First-principles data

With transition-state theory on optB88-vdW//r²SCAN+rVV10, we obtain for the reaction Ru(tmm)(CO)3 → Ru(tmm)(CO)2* + CO (Ru(tmm)(CO)3 = tricarbonyl(trimethylenemethane)ruthenium) on a-SiO2 with a Si-CH3 coverage of 4.1 nm⁻² (at a gas pressure of 10 Pa, in a 1.45 nm² simulation cell) (remark: not checked against measurements; may include the release of crowding strain; one patch of a glass that a learned potential made; the slab may have a lower form) an Arrhenius desorption energy E_des of the gaseous product, T = 250 °C of 0.22 eV and a common logarithm of k_des in s⁻¹ for the volatile product at 250 °C of 11.5.